DFT results

CaLi₂Na₂P₂ in R3̄m
functional: DFT-r2SCAN
mean atomic volume: 19.4 Å³ per atom

Ga₃Co₂Mn in P4/mmm
functional: vdW-DF-cx
average DOS within approximately ±0.4 eV of the Fermi level: 0.531 states/eV per atom
DOS spin polarization near E_F: -10.38 %
largest atomic spin magnetic moment: 2.392 Bohr magnetons

Al₂BaO₄ in Ama2, +1% isotropic strain within the (001) plane
functional: DD-RSH-CAM
calculated E_g: 7.76 eV
experiment: unstrained Al2BaO4 (P63): band gap = 5.8 eV (approximate)

ordered In₀.₂₅Al₀.₇₅As₀.₂₅Sb₀.₇₅ in R3m
functional: TASK
electron effective mass: 0.14 m_e

zincblende HgSe, -1% isotropic strain within the (110) plane
functional: PET-OMat-S (machine-learned potential)
strain energy: 1.287 meV/atom
mean in-plane normal stress in the tension-positive convention: -0.691 GPa

AgBSeS in Cc
functional: GW (G0W0@PBEsol)
calculated E_g: 2.34 eV

MgCdHgSe3 in P3m1
functional: PET-OMat-S (machine-learned potential)
B_0: 44 GPa

Ba₃SSe₂ in P3̄m1
functional: DFT-r2SCAN
formation energy: -2.41 eV atom⁻¹